Calculated properties

DD-PBE0 on HSE06 geometries gives Ni replacing B (NiB) in boron nitride (F-43m) (charge +1, spin 1, about Cs symmetry, nucleus: B with 4 N at 1.55 to 1.57 Å, 2.58 Å from the atom with the most spin) an a_iso(¹¹B) of -3.19 MHz, an A_dip(¹¹B) (A∥ = A_iso + 2A_dip) of 1.12 MHz, a CQ(¹¹B) of -0.32 MHz and a net unpaired spin inside the atomic Voronoi polyhedron of -0.003 electrons.